Simulation summary

DFT-r2SCAN gives K2NaTlO3 (100) (space group P2_1/c) (outermost layer K, subsurface Na, from the bulk band edges) an EA of 1.7 eV.
r2SCAN+U gives InVF4 (111) (space group C2/c) (outermost layer F, subsurface F, F, F and In2V2, from the bulk band edges) an EA of 4.5 eV.
DFT-r2SCAN gives Gd3ZnAlS7 (10-10) (space group P6_3) (outermost layer half a plane of Zn, subsurface S, from the bulk band edges) an EA of 3.5 eV.
DFT-r2SCAN gives KYb(BH4)4 (110) (space group C2/c) (outermost layer half a plane of K, subsurface 4 H, from the bulk band edges) an EA of 6.4 eV.